We ran r2SCAN+rVV10 on La2MgNiBi in P4/mmm and found that its minimum Mg–Ni interatomic distance is 2.47 Å, its minimum La–Ni interatomic distance is 2.65 Å and its minimum La–Bi interatomic distance is 3.62 Å.
We ran r2SCAN on CaPd$_2$Sb$_2$ in P4/nmm and found that its minimum Pd–Sb interatomic distance is 2.59 Å and its minimum Ca–Pd interatomic distance is 3.41 Å.
When BHf$_2$In in P6$_3$/mmc is calculated with r2SCAN, the minimum Hf–B interatomic distance is 2.34 Å and the minimum Hf–In interatomic distance is 3.19 Å.
We ran r2SCAN on Ni$_3$Sb in Pm$\bar{3}$m and found that its Ni–Ni nearest-neighbor distance is 2.61 Å and its minimum Ni–Sb interatomic distance is 2.61 Å.
When AgO$_5$Se$_2$ in Pbcn is calculated with r2SCAN, the minimum Se–O interatomic distance is 1.66 Å and the minimum Ag–O interatomic distance is 2.12 Å.
We ran r2SCAN+rVV10 on BiCs$_2$Tl in P2$_1$/m and found that its minimum Tl–Bi interatomic distance is 3.07 Å and its minimum Cs–Tl interatomic distance is 3.90 Å.
When NiScSn in P$\bar{6}$2m is calculated with r2SCAN, the minimum Ni–Sn interatomic distance is 2.62 Å and the minimum Sc–Ni interatomic distance is 2.82 Å.
We ran r2SCAN+rVV10 on AgRbSe in P$\bar{6}$m2 and found that its minimum Ag–Se interatomic distance is 2.61 Å and its minimum Rb–Ag interatomic distance is 3.58 Å.
We ran r2SCAN on Ta3Al3C in Fd-3m and found that its minimum Ta–C interatomic distance is 2.21 Å and its Al–Al nearest-neighbor distance is 2.57 Å.
When PdPtZn$_3$ in Cmcm is calculated with r2SCAN, the minimum Pt–Zn interatomic distance is 2.61 Å and the minimum Pd–Zn interatomic distance is 2.62 Å.
When Ba$_3$O$_{14}$PbV$_4$ in P$\bar{1}$ is calculated with r2SCAN, the minimum V–O interatomic distance is 1.65 Å, the minimum Pb–O interatomic distance is 2.33 Å and the minimum Ba–O interatomic distance is 2.69 Å.
We ran r2SCAN on Ba$_2$O$_6$PbTh in P2$_1$/c and found that its minimum Pb–O interatomic distance is 2.19 Å, its minimum Th–O interatomic distance is 2.29 Å and its minimum Ba–O interatomic distance is 2.72 Å.
We ran r2SCAN on Ba5Os3O15Cl in P63cm and found that its minimum Os–O interatomic distance is 1.72 Å, its minimum Ba–O interatomic distance is 2.72 Å and its minimum Ba–Cl interatomic distance is 3.37 Å.
When BiPt$_2$ in C2/m is calculated with r2SCAN, the Pt–Pt nearest-neighbor distance is 2.68 Å and the minimum Pt–Bi interatomic distance is 2.77 Å.
We ran r2SCAN+rVV10 on La$_4$Se$_5$Sr in C2/m and found that its minimum La–Se interatomic distance is 2.99 Å and its minimum Sr–Se interatomic distance is 3.04 Å.
We ran r2SCAN on MoRh2 in Cmcm and found that its Rh–Rh nearest-neighbor distance is 2.68 Å and its minimum Mo–Rh interatomic distance is 2.70 Å.
When CaCu3P2 in C2/m is calculated with r2SCAN, the P–P nearest-neighbor distance is 2.30 Å, the minimum Cu–P interatomic distance is 2.31 Å and the minimum Ca–P interatomic distance is 2.94 Å.
When AgCaIn$_3$ in I4mm is calculated with r2SCAN, the minimum Ag–In interatomic distance is 2.68 Å and the minimum Ca–Ag interatomic distance is 3.35 Å.
When Ge$_3$PtTe$_4$Y$_8$ in R$\bar{3}$m is calculated with r2SCAN+rVV10, the minimum Y–Ge interatomic distance is 2.88 Å, the minimum Y–Pt interatomic distance is 2.88 Å and the minimum Y–Te interatomic distance is 3.14 Å.
We ran r2SCAN+rVV10 on C$_5$H$_{11}$N$_3$S in P2$_1$/c and found that its minimum H–N interatomic distance is 1.01 Å, its minimum C–H interatomic distance is 1.09 Å, its minimum C–N interatomic distance is 1.29 Å and its minimum C–S interatomic distance is 1.69 Å.
When ZrTiCSe in P-3m1 is calculated with r2SCAN, the minimum Ti–C interatomic distance is 2.22 Å, the minimum Zr–C interatomic distance is 2.31 Å and the minimum Ti–Se interatomic distance is 2.65 Å.
When F$_6$K$_2$RbU in R3 is calculated with r2SCAN+U, the minimum U–F interatomic distance is 2.33 Å, the minimum K–F interatomic distance is 2.59 Å and the minimum Rb–F interatomic distance is 2.76 Å.
When PSnTe$_3$ in Pc is calculated with r2SCAN+rVV10, the P–P nearest-neighbor distance is 2.25 Å, the minimum P–Te interatomic distance is 2.44 Å and the minimum Sn–Te interatomic distance is 3.03 Å.
When As$_4$Ni$_2$Pd$_2$Ti$_3$ in Pm is calculated with r2SCAN, the minimum Ni–As interatomic distance is 2.31 Å, the minimum Pd–As interatomic distance is 2.45 Å and the minimum Ti–As interatomic distance is 2.55 Å.
When Sc6Zn3Ga in P21/m is calculated with r2SCAN, the minimum Sc–Zn interatomic distance is 2.73 Å, the minimum Sc–Ga interatomic distance is 2.74 Å and the Sc–Sc nearest-neighbor distance is 2.96 Å.
When Eu5Sn3S12 in Pmc21 is calculated with r2SCAN, the minimum Sn–S interatomic distance is 2.44 Å and the minimum Eu–S interatomic distance is 2.82 Å.
When Br$_8$Pu$_2$Tl$_3$ in C2/m is calculated with r2SCAN+U, the minimum Pu–Br interatomic distance is 2.89 Å and the minimum Tl–Br interatomic distance is 3.21 Å.
When orthorhombic TlDy<sub>2</sub>CuS<sub>4</sub> in Cmcm, No. 63 is calculated with r2SCAN, the minimum Cu–S interatomic distance is 2.32 Å, the minimum Dy–S interatomic distance is 2.70 Å and the minimum Tl–S interatomic distance is 3.13 Å.
We ran r2SCAN on AgGaSc$_2$ in Fm$\bar{3}$m and found that its minimum Sc–Ag interatomic distance is 2.93 Å and its minimum Sc–Ga interatomic distance is 2.93 Å.
We ran r2SCAN+rVV10 on C15H9NO4 in P-1 and found that its minimum C–H interatomic distance is 1.08 Å, its minimum C–O interatomic distance is 1.22 Å, its minimum O–N interatomic distance is 1.23 Å and its C–C nearest-neighbor distance is 1.35 Å.
When VRh5Pt6 in Immm is calculated with r2SCAN, the minimum Rh–Pt interatomic distance is 2.65 Å, the Rh–Rh nearest-neighbor distance is 2.68 Å and the minimum V–Rh interatomic distance is 2.68 Å.
We ran r2SCAN on AmBa$_2$BiO$_6$ in C2/m and found that its minimum Am–O interatomic distance is 2.15 Å, its minimum Bi–O interatomic distance is 2.30 Å and its minimum Ba–O interatomic distance is 2.70 Å.